the reaction SiClOCH3* → SiOCH3* + Cl* on Si-terminated NbSi2(10-12) | rev-vdW-DF2 (remark: this method missed its lab check) | activation energy from the adsorbed reactant 0.47 eV
elementary step cyclo[CCHCHCHCH]* ⟶ cyclo[CCCHCHCH]* + H* on the Ni-terminated (100) facet of δ-Ni₂Si in the cell setting b < a < c | RPBE//rev-vdW-DF2 | activation energy from the adsorbed reactant 0.81 eV